Computed values

Within DFT (r2SCAN), Fe6NiPd5 in Immm is found to have a Fe 3d partial density of states at the Fermi level per eV per Fe atom of 0.72, a Ni 3d partial density of states at the Fermi level per eV per Ni atom of 0.35 and a Pd 4d partial density of states at the Fermi level per eV per Pd atom of 0.17.
YSi (yttrium monosilicide) in P21/m was studied in DFT (r2SCAN), where its Y 4d partial density of states at the Fermi level per eV per Y atom equals 0.69 and its Si 3p partial density of states at the Fermi level per eV per Si atom equals 0.15.
Ba6AuN in P-31m was studied in r2SCAN+rVV10, where its Ba 5d partial density of states at the Fermi level per eV per Ba atom equals 1.03, its Au 5d partial density of states at the Fermi level per eV per Au atom equals 0.049 and its N 2p partial density of states at the Fermi level per eV per N atom equals 0.29.
Within DFT (r2SCAN), Ba2LaNb5O15 in P4/mbm is found to have a Ba 5d partial density of states at the Fermi level per eV per Ba atom of 0.018, a La 5d partial density of states at the Fermi level per eV per La atom of 0.028, a La 4f partial density of states at the Fermi level per eV per La atom of 0.063, a Nb 4d partial density of states at the Fermi level per eV per Nb atom of 0.59 and an O 2p partial density of states at the Fermi level per eV per O atom of 0.028.
Within DFT (r2SCAN), Ti2Pt2Cu2InAl in P-4m2 is found to have a Ti 3d partial density of states at the Fermi level per eV per Ti atom of 0.96, a Pt 5d partial density of states at the Fermi level per eV per Pt atom of 0.21, a Cu 3d partial density of states at the Fermi level per eV per Cu atom of 0.15, an In 5s partial density of states at the Fermi level per eV per In atom of 0.009, an In 5p partial density of states at the Fermi level per eV per In atom of 0.14 and an Al 3p partial density of states at the Fermi level per eV per Al atom of 0.28.
Within DFT (r2SCAN), Y4Mn7Ge6 in Im-3m is found to have an Y 4d partial density of states at the Fermi level per eV per Y atom of 0.50, a Mn 3d partial density of states at the Fermi level per eV per Mn atom of 0.69, a Ge 4s partial density of states at the Fermi level per eV per Ge atom of 0.032 and a Ge 4p partial density of states at the Fermi level per eV per Ge atom of 0.13.
Ag2BiAsTe4 in P2/m was studied in r2SCAN+rVV10, where its Te 5p partial density of states at the Fermi level per eV per Te atom equals 0.21.
Ca2Pt2Bi in C2/c was studied in DFT (r2SCAN), where its Ca 3d partial density of states at the Fermi level per eV per Ca atom equals 0.23, its Pt 5d partial density of states at the Fermi level per eV per Pt atom equals 0.32, its Bi 6s partial density of states at the Fermi level per eV per Bi atom equals 0.019 and its Bi 6p partial density of states at the Fermi level per eV per Bi atom equals 0.56.
Within r2SCAN+rVV10, Ba2Ag3Te4 in Cmce is found to have an Ag 4d partial density of states at the Fermi level per eV per Ag atom of 0.012, a Ba 5d partial density of states at the Fermi level per eV per Ba atom of 0.009, a Te 5s partial density of states at the Fermi level per eV per Te atom of 0.005 and a Te 5p partial density of states at the Fermi level per eV per Te atom of 0.12.
CoRh9Ir2 in P4/mmm was studied in DFT (r2SCAN), where its Co 3d partial density of states at the Fermi level per eV per Co atom equals 0.71, its Rh 4d partial density of states at the Fermi level per eV per Rh atom equals 0.93 and its Ir 5d partial density of states at the Fermi level per eV per Ir atom equals 1.06.
MnAu4Al in C2/m was studied in DFT (r2SCAN), where its Mn 3d partial density of states at the Fermi level per eV per Mn atom equals 0.21, its Au 5d partial density of states at the Fermi level per eV per Au atom equals 0.052 and its Al 3p partial density of states at the Fermi level per eV per Al atom equals 0.25.
SrZrZn4 in P6/mmm was studied in DFT (r2SCAN), where its Sr 4d partial density of states at the Fermi level per eV per Sr atom equals 0.60, its Zr 4d partial density of states at the Fermi level per eV per Zr atom equals 0.89 and its Zn 3d partial density of states at the Fermi level per eV per Zn atom equals 0.009.